Task: estimate the r2SCAN result for Ni9Bi (P-3, trigonal) (remark: the magnetic order is undecided).
Answer: net magnetic moment μ 0.62 μ_B/atom

Task: estimate the PBE result for Fe3Ge (Pm-3n, cubic).
Answer: net magnetic moment μ 1.78 μ_B/atom
Experimentally, Fe3Ge (hexagonal, P63/mmc) has a saturation moment per atom of 1.5 μB.